Within HSE06, Ta4Ga3Al (Pmm2) (+1% uniaxial strain along [001]) is found to have a calculated E_g of 0.00 eV.
Within DD-PBE0, Bi2Sr5OTe (P4/mmm, no. 123) (at 4.5 GPa) is found to have a calculated E_g of 1.01 eV.
Within HSE06, Zn2CuPdSr4 (P-6m2, no. 187) is found to have a calculated E_g of 0.00 eV.
Within HSE06, Pt2TiLi (P4/mmm, no. 123) is found to have a calculated E_g of 0.00 eV.
Within DD-r2SCANH, ZnSn2Mg3O6 (P4mm, no. 99) (at 1.5 GPa) is found to have a calculated E_g of 3.13 eV.
Within r2SCAN, Co2ZrEr (Fm-3m, no. 225) (+3% biaxial strain in the (110) plane) is found to have a calculated E_g of 0.00 eV.
HfZn3Ga3 (R-3m) (-0.5% biaxial strain in the (0001) plane) was studied in r2SCAN, where its calculated E_g equals 0.00 eV.
Within rev-vdW-DF2, ScSb3Se4Te2 (Cm, no. 8) is found to have a calculated E_g of 0.40 eV.